Computed values

InGaY2N4 (P-42m) by PBE -> conduction-band effective mass 0.21 m_0
Sn4S5Se3 (Cm), Cm order with 54% unlike pairs by PET-OMAD-S (machine-learned potential) (remark: doubtful: it includes the strain energy of another functional's geometry) -> E$_{form}$ -0.39 eV/atom
PtAl$_4$ (C2/m, no. 12), under 10 GPa by PBE -> volume 14.6 Å^3/atom
ZnCu2 (I4/mmm), +2% biaxial strain in the (001) plane by PET-MAD-S 1.6 (machine-learned potential) -> volume 12.2 Å^3/atom
Ag$_3$CuNi$_2$Sn$_2$ (P$\bar{4}$m2, no. 115) by PBE (remark: doubtful: it includes the strain energy of another functional's geometry) -> E$_{form}$ 0.07 eV/atom
Ca$_3$Cu$_2$FeO$_6$ (P4/mmm, no. 123), +1% biaxial strain parallel to (001) by PET-OMat-S (machine-learned potential) -> volume 12.4 Å^3/atom
MgCd2Hg3Se6 (P3m1) by SevenNet-l3i5 (machine-learned potential) -> lowest zone-center optical phonon frequency (negative if imaginary) 17.12 cm⁻¹
BPO$_4$ (I222, no. 23) by HSE06@PBE -> calculated VBM–CBM gap 7.97 eV